crystal & symmetry & system & method & remark & result \\
\hline
monoclinic hafnium dioxide & - & substitutional Hg on the Hf site (HgHf), net spin 1 μB at charge -3 and 0 μB at charge -4, in a metastable form at charge -3 & DD-r2SCAN & one charge is never the lowest (negative U); it has rearranged away from the named sites; the host also self-traps holes; such barriers missed their lab check, and real ones can be far lower & Marcus-theory energy barrier to hole capture, initial charge -4 1.35 eV \\
α-quartz SiO2 & P3221 & Pd on Si's site, net spin 1 μB at charge +1 and 2 μB at charge 0 & DD-r2SCAN & the spin is unsure; a lower state was found; such barriers missed their lab check, and real ones can be far lower & Marcus-theory energy barrier to hole capture, initial charge 0 0.37 eV \\